Calculated properties

When Te(tBu)2 adsorbed on bare Cu(111) (molecularly adsorbed at 0.67 per nm²) is calculated with r²SCAN+rVV10, the shortest Te(adsorbate)-Cu(surface) bond length is 2.61 Å, the largest Δr(Te–C) upon adsorption is 0.093 Å and the largest-magnitude change in C-C bond length on adsorption (signed) is -0.015 Å.